Computed values

Calculations on a (010) slab of monoclinic GaCa2GeAs in P2_1/m (8.3 Å thick film) with TM yield an IP of 3.72 eV.